When silica (SiO2) (I-42d, No. 122) (at 8 GPa) is calculated with PET-OMAD-S+D3(BJ) (machine-learned potential), the enthalpy relative to the Ibam phase is -298.8 meV per atom.